DFT results

B on C's site next to interstitial F in 4H-SiC [P63mc] (4H polytype, charge -1, spin 1/2, on the quasi-cubic site of C, about Cs symmetry, nucleus: Si with 3 C at 1.87 to 1.90 Å and 1 B at 1.91 Å, 1.91 Å from the atom with the most spin) was studied in DD-PBE0 on HSE06 geometries (remark: this charge is never the stable one), where its N↑ − N↓ in the atom's Voronoi cell equals 0.045 electrons. A sulfur–zirconium defect pair (SO–ZrHf) in monoclinic hafnium dioxide (charge -1, spin 1/2, on the O site with 3 Hf at a mean 2.08 Å, about C1 symmetry, nucleus: Zr with 6 O at 2.18 to 2.28 Å and 1 S at 2.40 Å, part of the defect and with the most spin) was studied in r2SCAN on HSE06 geometries, where its N↑ − N↓ in the atom's Voronoi cell equals 0.431 electrons.